Simulation summary

At the r2SCAN+rVV10 level, ordered Mg0.25Zn0.75Te(110) (I-42m, tetragonal) shows a semilocal electron affinity of 3.56 eV and a semilocal ionisation energy of 5.57 eV.
According to r2SCAN+rVV10, Mg3MoO6(11-20) (R3, rhombohedral) has a semilocal electron affinity of 4.94 eV and a semilocal ionisation energy of 7.74 eV.
At the r2SCAN level, the (110) surface of MgTa2O6 (P42/mnm) shows a semilocal electron affinity of 4.46 eV and a semilocal ionisation energy of 7.86 eV.
At the r2SCAN+rVV10 level, KNb4Sb5O18(010) (Cm, monoclinic) shows a semilocal electron affinity of 4.58 eV and a semilocal ionisation energy of 7.35 eV.
At the r2SCAN+rVV10 level, bismuth niobate(101) (I41/a, tetragonal) shows a semilocal electron affinity of 2.69 eV and a semilocal ionisation energy of 5.85 eV.
According to r2SCAN+rVV10, Dy3BiO3(100) (C2/m, monoclinic) (remark: about 0.6 eV more on a face of like energy; 4f levels left out) has a semilocal electron affinity of 2.36 eV and a semilocal ionisation energy of 2.80 eV.
At the r2SCAN+rVV10 level, Zn2AsN3(100) (Cmc21, orthorhombic) shows a semilocal electron affinity of 3.82 eV and a semilocal ionisation energy of 5.77 eV.
At the r2SCAN level, the (111) surface of La3YO6 (Ia-3) shows a semilocal electron affinity of 1.77 eV and a semilocal ionisation energy of 5.27 eV.